DFT results

The point defect Nb_Al in cubic ordered In0.25Al0.75P (P-43m) (ordered alloy) was studied in HSE, where its distance from the Nb atom to its nearest neighbour, P (charge +2) equals 2.40 Å, its displacement of the Nb atom from the lattice site (charge +2) equals 0.02 Å, its distance from the Nb atom to its nearest neighbour, P (charge +1) equals 2.43 Å, its displacement of the Nb atom from the lattice site (charge +1) equals 0.01 Å, its distance from the Nb atom to its nearest neighbour, P (charge 0) equals 2.46 Å and its displacement of the Nb atom from the lattice site (charge 0) equals 0.01 Å.